{"formula": "Fe5Co4Ni", "sg": "P4/mmm", "case": "(110) surface, film thickness 4.0 Å", "xc": "EAM (force field)", "surface formation energy [J/m2]": 1.72}
{"formula": "ordered In0.4Ga0.6Sb", "sg": "C2", "case": "neutral V(In), 30-atom host supercell, chemical potentials taken from the elemental phases", "xc": "PET-MAD-S 1.6 (machine-learned potential)", "energy of formation [eV]": 2.49}
{"formula": "ordered In0.5Al1.5O3", "sg": "Cm", "xc": "SevenNet-0 (machine-learned potential)", "bulk modulus B [GPa]": 154}
{"formula": "hcp aluminum", "sg": "P63/mmc", "case": "(10-10) surface, film thickness 7.4 Å", "xc": "EAM (force field)", "surface formation energy [J/m2]": 0.91, "measured": "Al (Fm-3m): mean surface energy 0.98 J/m²"}
{"formula": "RuAl2", "sg": "I4/mmm", "case": "neutral Al-on-Ru antisite, 27-atom cell, Al-rich", "xc": "r²SCAN", "energy of formation [eV]": 0.66}
{"formula": "Ni2In3", "sg": "P-3m1", "case": "(0001) surface, 10.7 Å film", "xc": "GGA-PBE", "DOS within ~0.2 eV of EF [states/eV per atom]": 0.530}
{"formula": "C40 TaSi2", "sg": "P6222", "case": "(0001) surface, 6.6 Å film", "xc": "GGA-PBEsol", "work function Φ [eV]": 4.28, "measured": "TaSi2 (P6222): work function 4.71 eV (298 K)"}
{"formula": "C15 KBi2", "case": "Cs(K), 1 out of 8", "xc": "GGA-PBEsol", "cell length a [angstrom]": 9.419, "avg. dopant–NN distance (16 neighbors) [angstrom]": 3.969, "change in cell volume per atom [%]": 0.857}
{"formula": "Mg2Hg2Se3Te", "sg": "P3m1", "case": "Bi(Te), 1 out of 4", "xc": "PBEsol0", "remark": "doubtful: the moment doesn't fit the electron count, so bands are partly filled on this k-mesh", "total magnetization of the cell [μB]": 1.5, "largest local magnetic moment (spin contribution) [μB]": 0.309}
{"formula": "GeSi5N8", "sg": "F-43m", "case": "neutral N vacancy (next to 4 Si), 28-atom cell, from the pure elements", "xc": "PET-OMat-S (machine-learned potential)", "energy of formation [eV]": 4.12}
{"formula": "hexagonal molybdenum phosphide", "xc": "GGA-PBE", "formation energy per atom [eV atom⁻¹]": -0.69}
{"formula": "Mg3Sc", "sg": "Pm-3m", "case": "(111) surface, film thickness 5.2 Å", "xc": "r²SCAN", "DOS within ~0.2 eV of EF [states/eV per atom]": 1.202}
{"formula": "Hg2ZnS2Se", "sg": "P3m1", "case": "(11-20) surface, film thickness 6.2 Å", "xc": "MACE-MPA-0 (machine-learned potential)", "surface formation energy [J/m2]": 0.16}
{"formula": "GeSi3C6", "sg": "Cm", "xc": "PET-OMAD-S (machine-learned potential)", "formation energy per atom [eV atom⁻¹]": 0.55}
{"formula": "Al2TeSe", "sg": "R3m", "xc": "PBE+D3(BJ)", "cell length a [angstrom]": 3.901, "lattice parameter c [angstrom]": 24.92, "D_calc [g/cm³]": 3.952, "mean nearest-neighbour distance [angstrom]": 2.549, "mean layer spacing [angstrom]": 8.306}
{"formula": "ordered InSb0.75As0.25", "sg": "P-43m", "xc": "WC", "calculated VBM–CBM gap [eV]": 0.00}
{"formula": "IrPt", "case": "thin film exposing the (010) face, ~8 Å thick, outermost Ir replaced by Co", "xc": "LDA (VWN)", "magnetic moment [μB per atom]": 0.55}
{"formula": "Sb4S3Te3", "sg": "P1", "case": "Br substituting for Te (site 3 of 3), 1 in 9", "xc": "optB88-vdW", "calculated electronic gap between occupied and empty levels [eV]": 0.000}
{"formula": "HfZrCN", "sg": "R-3m", "xc": "AM05", "DOS within ~0.4 eV of EF [states/eV per atom]": 0.232}
{"formula": "MoSi2-type FeAl2", "sg": "I4/mmm", "case": "neutral O interstitial, 27-atom cell", "xc": "GGA-PBEsol", "maximum displacement of a host atom from its unrelaxed position [angstrom]": 0.300}
{"formula": "lithium nickel vanadate", "sg": "Cmcm", "case": "Hg(Li), 1 out of 4", "xc": "vdW-DF-C09", "calculated max. energy gap near EF [eV]": 0.609, "calculated electronic gap between occupied and empty levels [eV]": 0.000}
{"formula": "NaCuSe", "sg": "P4/nmm", "case": "(100) surface, film thickness 10.1 Å", "xc": "GGA-PBEsol", "surface formation energy [J/m2]": 0.44}
{"formula": "GaAlNP", "sg": "P3m1", "case": "(11-20) surface, film thickness 7.0 Å", "xc": "HSE03", "electron affinity (EA) [eV]": 3.71}
{"formula": "germanium diselenide", "sg": "I-42d", "case": "(110) surface, film thickness 15.0 Å", "xc": "LAK", "electron affinity (EA) [eV]": 4.59}